Simulation summary

At the DFT (PBEsol) level, the (001) surface of FeCo2 (C2/m) (7.9 Å film) shows a mean nearest-neighbor separation of 2.335 angstrom, a slab thickness d between the centres of the outermost atoms of 6.976 angstrom and a shortest interatomic distance of 2.283 angstrom. At the hybrid DFT (HSE06) level, a (110)-oriented surface of BaCa3Se4 (barium calcium selenide) (P4/mmm, tetragonal) (film thickness 12.2 Å) shows a mean nearest-neighbor separation of 2.957 angstrom, a slab thickness d between the centres of the outermost atoms of 9.837 angstrom and a shortest interatomic distance of 2.876 angstrom. At the DFT (r2SCAN) level, a (11-20)-oriented surface of KNaHg2Br6 (potassium sodium mercury bromide) (R-3, rhombohedral) (film thickness 7.1 Å) shows a mean nearest-neighbor separation of 2.693 angstrom, a slab thickness d between the centres of the outermost atoms of 6.358 angstrom and a shortest interatomic distance of 2.510 angstrom. According to DFT (r2SCAN), a (110)-oriented surface of Rh-Cu compound RhCu5 (P4/mmm, tetragonal) (film thickness 3.7 Å) has a mean nearest-neighbor separation of 2.450 angstrom, a slab thickness d between the centres of the outermost atoms of 1.762 angstrom and a shortest interatomic distance of 2.430 angstrom. According to DFT (PBEsol), a (100)-oriented surface of YCoRuGe2 (yttrium cobalt ruthenium germanide) (I-4m2, tetragonal) (film thickness 8.1 Å) has a mean nearest-neighbor separation of 2.459 angstrom, a slab thickness d between the centres of the outermost atoms of 6.427 angstrom and a shortest interatomic distance of 2.310 angstrom. At the DFT (PBEsol) level, the (110) surface of Sc3CoZn2 (P4/mmm) (9.0 Å film) shows a mean nearest-neighbor separation of 2.656 angstrom, a slab thickness d between the centres of the outermost atoms of 6.929 angstrom and a shortest interatomic distance of 2.458 angstrom. At the DFT (r2SCAN) level, a (11-20)-oriented surface of Na2AgAuTe2 (sodium silver gold telluride) (P-6m2, hexagonal) (film thickness 7.0 Å) shows a mean nearest-neighbor separation of 2.779 angstrom, a slab thickness d between the centres of the outermost atoms of 5.261 angstrom and a shortest interatomic distance of 2.603 angstrom. At the DFT (r2SCAN) level, a (11-20)-oriented surface of Ta2RuNiSi2 (tantalum ruthenium nickel silicide) (R3m, rhombohedral) (film thickness 8.1 Å) shows a mean nearest-neighbor separation of 2.397 angstrom, a slab thickness d between the centres of the outermost atoms of 6.173 angstrom and a shortest interatomic distance of 2.282 angstrom. According to hybrid DFT (HSE06), a (010)-oriented surface of SrTeO4 (P2/c, monoclinic) (film thickness 18.1 Å) has a mean nearest-neighbor separation of 1.982 angstrom, a slab thickness d between the centres of the outermost atoms of 16.52 angstrom and a shortest interatomic distance of 1.823 angstrom. At the DFT (r2SCAN) level, a (100)-oriented surface of Mn2ZrGe2 (manganese zirconium germanide) (I4/mmm, tetragonal) (film thickness 5.6 Å) shows a mean nearest-neighbor separation of 2.550 angstrom, a slab thickness d between the centres of the outermost atoms of 4.299 angstrom and a shortest interatomic distance of 2.395 angstrom. At the DFT (PBEsol) level, a (11-20)-oriented surface of La-In-Al compound LaInAl (P-6m2, hexagonal) (film thickness 4.8 Å) shows a mean nearest-neighbor separation of 2.947 angstrom, a slab thickness d between the centres of the outermost atoms of 2.846 angstrom and a shortest interatomic distance of 2.806 angstrom. At the DFT (r2SCAN) level, a (11-20)-oriented surface of Co-Pt-Ni-Cu compound Co2PtNiCu4 (P3m1, trigonal) (film thickness 6.4 Å) shows a mean nearest-neighbor separation of 2.417 angstrom, a slab thickness d between the centres of the outermost atoms of 5.502 angstrom and a shortest interatomic distance of 2.286 angstrom. According to HSE06+D3, a sheet of AsP5 (Cm) (1 layer) has a mean nearest-neighbor separation of 2.237 angstrom, an out-of-plane distance between the outermost atoms of 2.987 angstrom, an a of 3.320 angstrom and a b of 14.13 angstrom. At the DFT (r2SCAN) level, a (101)-oriented surface of Ti-Rh-Pd compound Ti3Rh2Pd (P4/mmm, tetragonal) (film thickness 11.2 Å) shows a mean nearest-neighbor separation of 2.572 angstrom, a slab thickness d between the centres of the outermost atoms of 10.05 angstrom and a shortest interatomic distance of 2.469 angstrom. At the DFT (PBEsol) level, a (100)-oriented surface of ScFeGe (scandium iron germanide) (I4/mmm, tetragonal) (film thickness 7.8 Å) shows a mean nearest-neighbor separation of 2.454 angstrom, a slab thickness d between the centres of the outermost atoms of 5.857 angstrom and a shortest interatomic distance of 2.365 angstrom. According to DFT (r2SCAN), a (11-20)-oriented surface of Nb-Au-Ag compound NbAu2Ag (R3m, rhombohedral) (film thickness 4.4 Å) has a mean nearest-neighbor separation of 2.748 angstrom, a slab thickness d between the centres of the outermost atoms of 2.903 angstrom and a shortest interatomic distance of 2.503 angstrom. According to DFT (PBEsol), a (010)-oriented surface of In5AlAs3Sb3 (Amm2, orthorhombic) (film thickness 8.6 Å) has a mean nearest-neighbor separation of 2.759 angstrom, a slab thickness d between the centres of the outermost atoms of 6.182 angstrom and a shortest interatomic distance of 2.671 angstrom. According to DFT (r2SCAN), the (100) surface of Ca2Pd2Cu (Fdd2) (4.8 Å film) has a mean nearest-neighbor separation of 2.655 angstrom, a slab thickness d between the centres of the outermost atoms of 4.002 angstrom and a shortest interatomic distance of 2.444 angstrom. At the DFT (r2SCAN) level, a (100)-oriented surface of LaPdZn2Si (lanthanum palladium zinc silicide) (Imm2, orthorhombic) (film thickness 8.5 Å) shows a mean nearest-neighbor separation of 2.561 angstrom, a slab thickness d between the centres of the outermost atoms of 6.521 angstrom and a shortest interatomic distance of 2.348 angstrom. At the DFT (r2SCAN) level, a (010)-oriented surface of CaPdGe (calcium palladium germanide) (P2_1/c, monoclinic) (film thickness 8.6 Å) shows a mean nearest-neighbor separation of 2.618 angstrom, a slab thickness d between the centres of the outermost atoms of 7.166 angstrom and a shortest interatomic distance of 2.428 angstrom. At the hybrid DFT (HSE06) level, a (100)-oriented surface of GaAlAsSb (Pmm2, orthorhombic) (film thickness 10.5 Å) shows a mean nearest-neighbor separation of 2.518 angstrom, a slab thickness d between the centres of the outermost atoms of 9.101 angstrom and a shortest interatomic distance of 2.428 angstrom. At the DFT (r2SCAN) level, a (100)-oriented surface of TiNbO4 (titanium niobium oxide) (Pmma, orthorhombic) (film thickness 3.9 Å) shows a mean nearest-neighbor separation of 1.858 angstrom, a slab thickness d between the centres of the outermost atoms of 2.467 angstrom and a shortest interatomic distance of 1.821 angstrom. At the hybrid DFT (HSE06) level, a (010)-oriented surface of Cd3Hg2STe4 (P1, triclinic) (film thickness 9.0 Å) shows a mean nearest-neighbor separation of 2.679 angstrom, a slab thickness d between the centres of the outermost atoms of 7.487 angstrom and a shortest interatomic distance of 2.480 angstrom. At the DFT (r2SCAN) level, a (110)-oriented surface of WRu2Si (tungsten ruthenium silicide) (P4/mmm, tetragonal) (film thickness 8.1 Å) shows a mean nearest-neighbor separation of 2.494 angstrom, a slab thickness d between the centres of the outermost atoms of 6.407 angstrom and a shortest interatomic distance of 2.411 angstrom.